First-principles data

Y2GaAs [Cmcm] / GGA-PBEsol / formation energy: -1.1 eV/atom
Ba3Zr2O7 [I4/mmm] / G0W0 with spin-orbit coupling / theoretical band gap: 5.2 eV
Rb$_{2}$CuVS$_{4}$ (rubidium copper vanadium sulfide) [#70] / HSE / theoretical least direct gap: 2.59 eV / theoretical band gap with spin-orbit coupling: 2.32 eV
glaserite-type Tl$_{2}$MoO$_{4}$ [#164] / r²SCAN / density: 6.83 g/cm³ / energy above competing phases: 9 meV/atom / cohesive energy: 4.69 eV/atom
intermetallic MnPd$_{2}$ [#62] / r2SCAN+DMFT at 600 K with a fixed double counting, paramagnetic / paramagnet's gap by DMFT: 0.0 eV / largest instantaneous local moment along one axis by DMFT: 4.17 μB / lasting local moment by DMFT: 4.09 μB
Rb$_{2}$MnF$_{5}$ (rubidium manganese fluoride) [#123] / r2SCAN+U / volume: 19 Å³/atom
LiCuGe (lithium copper germanide) [#187] / r²SCAN / magnetic moment: 0.0 μB/atom
Mg3O2(OH)2 [P-3m1] / r2SCAN+rVV10 / density: 3.03 g/cm³ / energy above competing phases: 18 meV/atom / cohesive energy: 4.78 eV/atom
W$_{3}$MoS$_{8}$ (tungsten molybdenum sulfide) [#187] / r2SCAN+rVV10 / density: 6.91 g/cm³ / energy above competing phases: 0 meV/atom / cohesive energy: 5.59 eV/atom
Sr$_{2}$CuNiN$_{2}$ (strontium copper nickel nitride) [#11] / r²SCAN / bulk modulus: 74 GPa
BaCu$_{4}$VO(PO$_{4}$)$_{4}$ [#90] / r2SCAN+U+rVV10 / formation energy: -2.2 eV/atom
Mn$_{8}$Ge (manganese germanide) [#69] / r²SCAN / bulk modulus: 81 GPa
PdTe$_{5}$ (palladium telluride) [#10] / r²SCAN / magnetic moment: 0.0 μB/atom
Pb$_{8}$Te (lead telluride) [#139], (321) slab / r²SCAN / surface energy: 0.3 J/m2
Sb2AsSe2 [C2/m] / r²SCAN / volume: 28 Å³/atom
LiCaP [Pnma] / the RPA on formation and cohesion (on r2SCAN's orbitals) / formation energy by the RPA: -1.16 eV per atom / cohesive energy by the RPA: 3.27 eV per atom
ThRuSi$_{3}$ (thorium ruthenium silicide) [#107] / r²SCAN / formation energy: -0.8 eV/atom
Li$_{6}$OsN$_{4}$ (lithium osmium nitride) [#137] / r²SCAN / magnetic moment: 0.0 μB/atom
intermetallic Fe$_{7}$Al$_{12}$ [#2] / r²SCAN / volume: 14 Å³/atom
SiSe [#36] / rev-vdW-DF2 / volume: 24 Å³/atom
Tl$_{8}$S$_{3}$I$_{2}$ [#12] / HSE / theoretical least direct gap: 1.46 eV
AgZnGaTe$_{3}$ (silver zinc gallium telluride) [#8] / r2SCAN+rVV10 / formation energy: -0.4 eV/atom
Zr$_{4}$Cr$_{4}$Si$_{7}$ (zirconium chromium silicide) [#139] / r²SCAN / theoretical band gap: 0.0 eV
CsSrPO$_{4}$ [#11] / r²SCAN / density: 4.04 g/cm³ / energy above competing phases: 7 meV/atom / cohesive energy: 5.31 eV/atom